Calculated properties

rev-vdW-DF2 predicts that Ru(Me-amd)(CO) adsorbed on Ru(0001) precovered with 9.8 O per nm² (1.02 nm² cell, Me-amd: N,N'-dimethylacetamidinate) has a shortest bond from adsorbate Ru to surface Ru of 2.69 Å, a Ru–N bond length in the adsorbate of 2.05 Å, a longest intra-adsorbate C-N bond length of 1.45 Å, a longest intra-adsorbate Ru-C bond length of 2.49 Å, a d(C–C) in the adsorbate of 1.49 Å and a C–O bond length in the adsorbate of 1.16 Å.